Computed values

1. Ti2ZnSi [P4/mmm]: GGA-PBEsol D(E) averaged from about 0.2 eV below to about 0.2 eV above EF 0.660 states/eV per atom, average Fermi velocity 3.705 10⁵ m/s, G_VRH 43.58 GPa, Young's modulus (Voigt–Reuss–Hill average) 117.7 GPa, elastic constant C11 225.9 GPa, elastic constant C12 76.24 GPa